Simulation summary

With r²SCAN, we obtain for Ni4Sb4TiVZn2 [P-42m, No. 111] a formation energy from the elements of -0.36 eV per atom.